Computed values

1. Zn$_2$Sn$_2$SbP$_3$ (space group C2, no. 5): r2SCAN meta-GGA static permittivity 15
2. KLi3Te2 (space group C2/m): r2SCAN meta-GGA bulk modulus 17 GPa
3. Y$_4$SbSe$_3$ (space group R$\bar{3}$m, no. 166): r2SCAN meta-GGA root-mean-square Fermi velocity 7.02 10⁵ m/s, plasma frequency along a 4.76 eV, plasma frequency along b 4.76 eV, plasma frequency along c 3.90 eV
4. Pb$_4$SnTe$_5$ (space group R$\bar{3}$m, no. 166): r2SCAN+rVV10 static permittivity 458; vs lab value: Pb0.8Sn0.2Te (alloy, Fm-3m): static permittivity 450 (film, 300 K, intrinsic, at 9 GHz, epitaxial layer, microwave transmission)
5. RbLaO$_2$ (space group R$\bar{3}$m, no. 166): HSE06 hybrid DFT calculated band gap 4.9 eV
6. Fe$_5$Al$_6$ (space group I4/mmm, no. 139): r2SCAN meta-GGA bulk modulus 123 GPa
7. BaSrSmSbO$_6$ (space group F$\bar{4}$3m, no. 216): HSE06 hybrid DFT (remark: 4f levels left out) calculated band gap 5.5 eV
8. HfOSe (space group P2$_1$3, no. 198): r2SCAN meta-GGA lattice thermal conductivity in its best direction at 300 K by the Boltzmann equation in r2SCAN 7.93 W/(m K)